First-principles data

EAM (force field) run on Ta3Mo8 (#12) finished: lowest q = 0 optical phonon frequency ν_opt (minus sign if imaginary) = 112.7 1/cm
PET-MAD-S 1.6 (machine-learned potential) run on ordered In0.4Al0.6Sb (#119) finished: lowest q = 0 optical phonon frequency ν_opt (minus sign if imaginary) = 37.66 1/cm
DFT (PBEsol) run on Hf2TiC2 (#12) finished: lowest q = 0 optical phonon frequency ν_opt (minus sign if imaginary) = 131.7 1/cm
DFT (PBEsol) run on Co2CuSn4 (#166) finished: lowest q = 0 optical phonon frequency ν_opt (minus sign if imaginary) = 82.79 1/cm
DFT (PBEsol) run on Ir4RhAl5 (#123) finished: lowest q = 0 optical phonon frequency ν_opt (minus sign if imaginary) = 64.66 1/cm
PET-MAD-S 1.6 (machine-learned potential) run on LaTlSeTe (#160) finished: lowest q = 0 optical phonon frequency ν_opt (minus sign if imaginary) = 35.80 1/cm
PET-OMAD-S (machine-learned potential) run on Sc2Zn2Al (#127) finished: lowest q = 0 optical phonon frequency ν_opt (minus sign if imaginary) = 108.0 1/cm
DFT (PBEsol) run on SrCa5Se6 (C2/m) finished: lowest q = 0 optical phonon frequency ν_opt (minus sign if imaginary) = 97.77 1/cm
PET-OMAD-S (machine-learned potential) run on Y6C2NTe3 (#12) finished: lowest q = 0 optical phonon frequency ν_opt (minus sign if imaginary) = 89.63 1/cm
DFT (PBEsol) run on Rh8Co (I4/mmm) (remark: not the ground state) finished: lowest q = 0 optical phonon frequency ν_opt (minus sign if imaginary) = 142.7 1/cm
DFT (PBEsol) run on TaPtCuZn (F-43m) finished: lowest q = 0 optical phonon frequency ν_opt (minus sign if imaginary) = 117.1 1/cm
PET-OMat-S (machine-learned potential) run on VCo2Ga3 (#123) finished: lowest q = 0 optical phonon frequency ν_opt (minus sign if imaginary) = 105.7 1/cm
DFT (PBEsol) run on Hf4FeSi (#124) finished: lowest q = 0 optical phonon frequency ν_opt (minus sign if imaginary) = 63.70 1/cm
PET-OMAD-S (machine-learned potential) run on Nb6WRh (#139) finished: lowest q = 0 optical phonon frequency ν_opt (minus sign if imaginary) = 115.1 1/cm
DFT (PBEsol) run on YSiO (#166) finished: lowest q = 0 optical phonon frequency ν_opt (minus sign if imaginary) = 129.1 1/cm
PET-OMat-S (machine-learned potential) run on Sc4AgCu (#123) finished: lowest q = 0 optical phonon frequency ν_opt (minus sign if imaginary) = 76.40 1/cm
DFT (PBEsol) run on BaSrBiF2 (#107) finished: lowest q = 0 optical phonon frequency ν_opt (minus sign if imaginary) = 65.73 1/cm
MACE-MPA-0 (machine-learned potential) run on YMnAu4 (#123) finished: lowest q = 0 optical phonon frequency ν_opt (minus sign if imaginary) = 49.09 1/cm
DFT (PBEsol) run on FePd5Cu6 (#71) finished: lowest q = 0 optical phonon frequency ν_opt (minus sign if imaginary) = 87.29 1/cm
MACE-MPA-0 (machine-learned potential) run on LaCu2InO4 (#164) finished: lowest q = 0 optical phonon frequency ν_opt (minus sign if imaginary) = 36.96 1/cm
DFT (PBEsol) run on GaSiO3 (P-31m) finished: lowest q = 0 optical phonon frequency ν_opt (minus sign if imaginary) = 183.5 1/cm, direction-averaged optical dielectric constant = 3.520, directionally averaged long-wavelength refractive index = 1.876, optical birefringence (extraordinary minus ordinary) = 0.075
DFT (PBEsol) run on ordered Ta1.5Nb0.5Mn (#123) finished: lowest q = 0 optical phonon frequency ν_opt (minus sign if imaginary) = 77.73 1/cm
DFT (PBEsol) run on K2YO6I (#225) finished: lowest q = 0 optical phonon frequency ν_opt (minus sign if imaginary) = 95.17 1/cm
DFT (PBEsol) run on Ir3PtGa4 (#123) finished: lowest q = 0 optical phonon frequency ν_opt (minus sign if imaginary) = 27.56 1/cm